Simulation summary

Q: What does HSE give for Ge at the N position (GeN) in NbSrNO2 in Ima2 (1 in 6) (remark: doubtful)?
A: The net spin magnetic moment per cell is 0.000 μ_B and the largest atomic spin magnetic moment is 0.000 μ_B.

Q: What does AM05 give for Nb substituting for Si (site 2 of 2) in Y2Si2O7 in P21/m (1 in 8)?
A: The net spin magnetic moment per cell is 1 μ_B and the largest atomic spin magnetic moment is 0.599 μ_B.